Simulation summary

1. rocksalt MgO, defect pair of Ti at the Mg position and a Mg monovacancy, charge +2, spin 1, about C2v symmetry, nucleus: Mg with 6 O at 2.00 to 2.24 Å, 2.24 Å from the atom with the most spin, mean of 2 alike: r²SCAN on HSE06 geometries (remark: HSE06, which gave the structure, may spread the hole too far) C_Q(²⁵Mg) 3.87 MHz, local spin population from Voronoi analysis 0.004 electrons